| crystal | space group | method | CIELAB lightness L* | a* | CIELAB b* | metric chroma C*ab |
|---|---|---|---|---|---|---|
| Cu2Ga2Ni5 | C2/m, No. 12 | r2SCAN meta-GGA | 81 | 2 | 6 | 6 |
| CMgZr2 | R-3m, No. 166 | r2SCAN meta-GGA | 78 | -4 | 10 | 11 |
| AgAl2BaMg | Imm2, No. 44 | r2SCAN meta-GGA | 81 | -2 | 4 | 5 |
| Ba4BrPt2 | R-3m, No. 166 | r2SCAN+rVV10 | 49 | 19 | 5 | 20 |
| Mg3Au2In | P4/mmm | r2SCAN meta-GGA | 94 | 2 | 4 | 4 |
| CaCoRhSi2 | I-4m2, No. 119 | r2SCAN meta-GGA | 73 | -1 | 4 | 4 |
| Ga4NiRu2Sc | R-3m, No. 166 | r2SCAN meta-GGA | 80 | -1 | 0.00 | 1 |
| MgPtAuIn | F-43m | r2SCAN meta-GGA | 86 | -6 | -2 | 7 |